DFT results

With r²SCAN + Boltzmann transport with a constant mean free path, we obtain for W2As3 (space group C2/m) (r2SCAN structure, axes b < c < a) (remark: this method missed its lab check; the bands' parts of the mean Hall coefficient nearly cancel, so unequal scattering could change even its sign) a nH(295 K) from the magnitude of the mean Hall coefficient of 4.35 ×10²² cm⁻³ and a Hall mobility at 295 K normalized to a 1 nm mean free path of 0.482 cm²/Vs. Calculations on Mg2Ga5 (space group I4/mmm, tetragonal) (r2SCAN lattice parameters and atomic positions) with HSE06 + Boltzmann transport with a constant mean free path (remark: the same calculation in r2SCAN missed its lab check) yield a nH(295 K) from the magnitude of the mean Hall coefficient of 2.16 ×10²² cm⁻³ and a Hall mobility at 295 K normalized to a 1 nm mean free path of 1.46 cm²/Vs. With HSE06 + Boltzmann transport with a constant mean free path, we obtain for antiperovskite Sc3InC (space group Pm-3m, cubic) (r2SCAN lattice parameters and atomic positions) (remark: the same calculation in r2SCAN missed its lab check; its Fermi surface is small, so slight doping could change this greatly) a nH(295 K) from the magnitude of the mean Hall coefficient of 0.0381 ×10²² cm⁻³ and a Hall mobility at 295 K normalized to a 1 nm mean free path of 7.45 cm²/Vs. Calculations on nickeline (NiAs) (space group P63/mmc) (r2SCAN structure) with PBEsol + Boltzmann transport with a constant mean free path (remark: the same calculation in r2SCAN missed its lab check; the lattice has imaginary phonons at 295 K in one or more functionals; the mean Hall coefficient's sign depends on the scattering that is assumed) yield a nH(295 K) from the magnitude of the mean Hall coefficient of 13.6 ×10²² cm⁻³ and a Hall mobility at 295 K normalized to a 1 nm mean free path of 0.567 cm²/Vs.